Compound & Functional & r(Ga–N) for the bond formed in the first product [angstrom] & Ga–N Mayer bond order in the first product (new bond) & Charge on Ga in the first product from Hirshfeld population analysis [e] & Interatomic distance R(H-F) of the newly created bond in the second product [angstrom] & Second-product Mayer bond order for the newly created H–F bond \\
\hline
protolytic ligand substitution of GaF$_3$(g) with HN(CH$_3$)$_2$(g) that produces Ga(N(CH$_3$)$_2$)F$_2$(g) and releases HF(g) & ωB97X-D3(BJ) & 1.79 & 1.23 & 0.70 & 0.93 & 0.97 \\